Computed values

## Sr₂CdO₃ (Imm2), +2.4% isotropic strain within the (001) plane
PBEsol results
longest Cd–X distance (X = first-shell neighbor): 2.536 Å
strain perpendicular to the (001) plane: -1.675 %